{"compound": "Li2CdO2", "space_group": "P-3m1", "method": "r2SCAN", "electron effective mass mn* (density of states) [mₑ]": 0.42, "effective density of states in the conduction band at 300 K [per cm³]": 6.8e+18, "energy separation to the next conduction band [eV]": 4.44, "effective hole mass [mₑ]": 1.4, "DOS effective mass m*_DOS (holes) [mₑ]": 3.8, "valence band effective density of states Nv at 300 K [per cm³]": 1.9e+20}
{"compound": "RbSc3F10", "space_group": "Pmma", "method": "r2SCAN", "splitting of the top two valence bands [eV]": 0.00}
{"compound": "rhombohedral ZnSn₃Sb₄", "space_group": "R3m, No. 160", "method": "r2SCAN+rVV10", "zz component of the Zn electric-field-gradient tensor in its principal axis system [×10²¹ V/m²]": 7.95, "η of the EFG at Zn": 0.00, "modulus of the zinc nuclear quadrupole coupling e²Qq/h [MHz]": 23.5, "maximum zinc nuclear quadrupole resonance (NQR) frequency [MHz]": 7.04}
{"compound": "monoclinic CoNi₂", "space_group": "C2/m, No. 12", "method": "r2SCAN", "ρλ along the worst axis [×10⁻¹⁶ Ω m²]": 8.43, "current spin polarization [%]": 59}
{"compound": "CsHPo", "space_group": "Amm2", "method": "r2SCAN+rVV10", "Fermi-level density of states g(EF) in the presence of SOC [per eV per atom]": 0.50}
{"compound": "monoclinic Ag(BF₄)₂", "space_group": "C2/m, No. 12", "method": "r2SCAN+rVV10", "remark": "elastically unstable", "mass density [g/cm3]": 3.81}
{"compound": "orthorhombic Zr₂Ir", "space_group": "Pnma, No. 62", "method": "r2SCAN", "orbital-resolved DOS at EF for Zr 4d (eV⁻¹ per Zr atom)": 0.80, "orbital-resolved DOS at EF for Ir 5d (eV⁻¹ per Ir atom)": 0.26}
{"compound": "tetragonal Pt₂CuSn", "space_group": "I4/mmm, No. 139", "method": "r2SCAN", "intraband plasma frequency [eV]": 7.04, "root mean square (RMS) electron velocity on the Fermi surface [×10⁵ m/s]": 10.8, "product of resistivity and mean free path [×10⁻¹⁶ Ω m²]": 11.2, "minimum plasma energy ħω_p [eV]": 5.90, "plasma frequency along the direction where it is highest [eV]": 8.89, "resistivity × MFP along the best axis [×10⁻¹⁶ Ω m²]": 7.12}